{"compound": "6-atom Rh cluster on the Cu(100) surface", "system": "most stable cluster geometry obtained, surface reaction not included", "method": "r2SCAN+rVV10", "remark": "this method missed its lab check; a larger cell may hold a lower, longer shape", "energy required to break up into separate 4- and 2-atom clusters on the surface [eV]": 1.46}
{"compound": "a 6-atom Ru cluster on monolayer 1T-HfS2", "system": "lowest form found, unreacted with the surface", "method": "HSE06+D3(BJ)//r2SCAN+rVV10", "remark": "the same calculation in r2SCAN+rVV10 missed its lab check; a much lower form may have been missed; a larger cell may hold a lower, longer shape; rests on an intact structure that is metastable against reacting with the surface; the flat form isn't level", "energy required to break up into separate 4- and 2-atom clusters on the surface [eV]": 0.02}
{"compound": "6-atom Ta cluster on TiN(111) capped by 1 ML O occupying the N sites of the following layer", "system": "most stable cluster geometry obtained, surface reaction not included", "method": "RPBE", "remark": "the same calculation in r2SCAN+rVV10 missed its lab check; a much lower form may have been missed; a larger cell may hold a lower, longer shape; rests on an intact structure that is metastable against reacting with the surface; an idealized termination", "energy required to break up into separate 4- and 2-atom clusters on the surface [eV]": 3.84}